Calculations on NiHfTa$_2$O$_8$ (space group P2) with PBE yield a net magnetic moment of 0.17 μB/atom. With PET-OMat-S (machine-learned potential), we obtain for Pb7SeTe6 (space group C2/m) (+0.8% biaxial strain in the (001) plane) an energy relative to the unstrained cell of 0.735 meV/atom and a mean in-plane stress, positive in tension of 0.428 GPa. With vdW-DF-C09, we obtain for PbSi$_2$C$_3$ (space group P3m1) (remark: doubtful: it includes the strain energy of another functional's geometry) a formation energy of 0.57 eV/atom. With PBEsol, we obtain for PdNi$_3$Ge$_2$Si$_2$ (space group Pm) ((001) plane strained biaxially by -0.5%) a density of states within about 0.2 eV of the Fermi level of 0.282 states/eV per atom, an energy relative to the unstrained cell of 0.630 meV/atom and a mean in-plane stress, positive in tension of -1.371 GPa.